Computed values

Q: What does r2SCAN give for substitutional C on the N site in the TiN(111)/orthorhombic Hf₀.₅Zr₀.₅O₂/TiN(111) stack with 5.6 extra O atoms per nm² (in the electrode, 1.1 Å from interface 1, coordinated by 6 Ti, 6.3×10¹³ cm⁻²) (remark: one site in one model)?
A: The length of the C atom's shortest bond, to Ti is 2.05 Å and the Bader charge of the C atom is -2.06 e.